Simulation summary

According to rev-vdW-DF2//r2SCAN+rVV10, SiF2 on hydroxylated α-cristobalite SiO2(101) with 4.9 Q3 silanols per nm² (molecular adsorption, coverage 0.61 nm⁻²) (remark: the same calculation in r2SCAN+rVV10 missed its lab check; at best metastable, as a reacted form is lower in r2SCAN+rVV10) has an E_ads (negative for stable adsorption) of -0.66 eV.